First-principles data

carbon dioxide (space group R-3c), at 2 GPa
functional: HSE06+D3(BJ)
computed minimum direct band gap: 8.750 eV

CaRhN (space group P4_2/mmc)
functional: PBEsol+DMFT
maximum PM-phase persistent d-shell moment: 0.089 Bohr magnetons
largest instantaneous d-electron local moment: 1.233 Bohr magnetons
effective mass enhancement: 1.124

MgCd3Zn2S6 (space group P3m1)
functional: HSEsol
computed minimum direct band gap: 2.418 eV

rubidium cadmium chloride (space group P6_3/mmc)
functional: PBEsol
remark: without LO-TO splitting
ω_max(Γ): 257 cm^-1

SrCu2O2 (space group I41/amd), -1% uniaxial strain along [001]
functional: optB86b-vdW
mean atomic volume: 14.6 Å³/atom

TaTiMo2 (space group Cmmm), on the lattice of TaWMo2
functional: HISS
computed band gap: 0.00 eV

Ti4SnC2Se (space group P-6m2)
functional: HSE06
mean density of states in a window of roughly ±0.2 eV centred on E_F: 0.349 states/eV per atom

YFeOSe2 (space group C2/m)
functional: AM05
magnetization M: 0.27 μB per atom